Calculated properties

Sc4Ni6SnGe3 (Pm), at 3 GPa by r2SCAN -> longest distance from Sc to its first shell of neighbours 3.091 Å, change in volume -2.226 %
ScTe2 (Immm), +0.5% strain applied along the [010] axis by r2SCAN -> longest distance from Sc to its first shell of neighbours 3.198 Å, mean transverse strain -0.106 %
BaScAuTe3 (Cmcm) by HSE06 -> longest distance from Sc to its first shell of neighbours 3.022 Å
CrB-type ScSi (Cmcm) by r2SCAN -> longest distance from Sc to its first shell of neighbours 2.956 Å
Sc2FeRu3C2P2 (Cm), +0.8% (100) biaxial strain by r2SCAN -> longest distance from Sc to its first shell of neighbours 2.564 Å, strain normal to the (100) plane -0.796 %
Sc3In2N5 (Immm) by r2SCAN -> longest distance from Sc to its first shell of neighbours 2.292 Å
Sc4Bi3Se (Cmmm), at 3 GPa by r2SCAN -> longest distance from Sc to its first shell of neighbours 2.981 Å, change in volume -4.013 %
Sc6IrCo5 (Cmmm), +1.5% strain applied along the [001] axis by PBEsol -> longest distance from Sc to its first shell of neighbours 3.202 Å, mean transverse strain -0.507 %
LaScAl2O6 (Imm2), +0.8% (001) biaxial strain by r2SCAN -> longest distance from Sc to its first shell of neighbours 2.186 Å, strain normal to the (001) plane -0.467 %
Sc3CuO (Cmcm) by r2SCAN -> longest distance from Sc to its first shell of neighbours 2.262 Å